Calculations on TaNbNi (Fmmm) with DFT-LDA yield a calculated band gap of 0.00 eV. Calculations on MnTeS2 (R-3m, No. 166) (+2% (0001) biaxial strain, out-of-plane dimension fixed) with hybrid DFT (HSE06) yield a calculated band gap of 0.00 eV.